| formula | space group | system | theory | remark | result | measured |
|---|---|---|---|---|---|---|
| hexagonal ordered Sc0.625Al0.375N | P-6m2 | - | DFT-r2SCAN | - | density 3.555 g/cc; average distance from each atom to its closest neighbor 2.077 Å; cell parameter a 3.598 Å; c-axis lattice parameter 17.41 Å; avg. NN distance at the Sc site (4 neighbors) 2.092 Å | - |
| tetragonal RuCoAl2 | P4/mmm | - | DFT (LDA) | without LO-TO splitting | top zone-centre optical mode 398 cm⁻¹ | - |
| wurtzite cadmium telluride | - | - | DFT-PBE | - | cell parameter a 4.658 Å; c-axis lattice parameter 7.639 Å; density 5.552 g/cc; average distance from each atom to its closest neighbor 2.855 Å; shortest Te–neighbor distance in the first coordination shell 2.855 Å; distance from tellurium to the furthest atom in its first coordination sphere 2.861 Å | a = 4.57, c = 7.47 Å (hexagonal), density 5.9 g/cm³ (wurtzite, 300 K) |
| monoclinic Na4ZrCO6 | C2 | -1.5% biaxial strain in the (010) plane | DFT-PBE | - | electron effective mass m* 0.59 m_e | - |
| CaC2-type lanthanum dicarbide | - | at 4 GPa | DFT-PBE | - | lowest optical phonon frequency at Γ (imaginary shown as negative) 293.4 cm⁻¹ | - |
| zinc-blende AlP | F-43m | +1.2% uniaxial strain along [110] | GW (G0W0 from PBE) | - | calculated VBM–CBM gap 2.3 eV | unstrained AlP (F-43m): band gap 2.45 eV (300 K) |
| A15 Ta3Si | Pm-3n | - | SevenNet-l3i5 (machine-learned potential) | - | longitudinal sound velocity v_l (polycrystalline) 4.822 km/s; S-wave velocity of the polycrystalline material 2.556 km/s; Debye temperature from elastic constants 332.9 K | - |
| cubic strontium hafnate | - | at 3 GPa | PET-OMAD-S+D3(BJ) (machine-learned potential) | - | mean atomic volume 13 Å³/atom | - |
| rhombohedral ordered Sc0.5In0.5N | R-3m | +0.75% uniaxial strain along [0001] | PET-MAD-S 1.6 (machine-learned potential) | - | E(ε) − E(0) 0.691 meV atom⁻¹; stress along the uniaxial loading direction (positive for tension) 2.505 GPa | - |
| orthorhombic cobalt(II) sulfate | Cmcm | at 1.5 GPa | DFT-HSE06 | - | magnetization M 0.5 μB per atom | - |
| MnHgS2 | P3m1 | on the lattice of CdHgS2 | DFT-r2SCAN | - | magnetization M 1.2 μB per atom | - |
| ZnSiN2 | R3m | - | vdW-DF-C09 | - | elastic stiffness constant C13 94.54 GPa; elastic stiffness constant C33 366.7 GPa; elastic stiffness constant C44 76.87 GPa | - |
| trigonal ordered In0.75Al0.25P0.25As0.75 | P3m1 | - | PBE+D3 | without LO-TO splitting | top zone-centre optical mode 409 cm⁻¹ | - |
| ordered SnS1.25Se0.75 | - | sheet, +1% uniaxial strain in its plane, at right angles to a shortest lattice vector | SCAN | doubtful | ionization potential (IP) 6.4 eV | - |
| In4PAs2Sb | Amm2 | - | DFT-r2SCAN | - | mean atomic volume 29 Å³/atom | - |
| cubic NaCsGeCl6 | F-43m | - | PET-MAD-S 1.6 (machine-learned potential) | - | E_form -1.5 eV per atom | - |